DFT results

wurtzite aluminum nitride, point defect Pt_Al, charge +1, spin 1, about C3v symmetry, nucleus: N with 3 Al at 1.94 Å and 1 Pt at 2.03 Å, 2.03 Å from the atom with the most spin | r2SCAN on HSE06 geometries | ¹⁴N quadrupole coupling constant e²qQ/h 4.72 MHz | ∫(ρ↑ − ρ↓) dV over the atom's Voronoi cell 0.041 electrons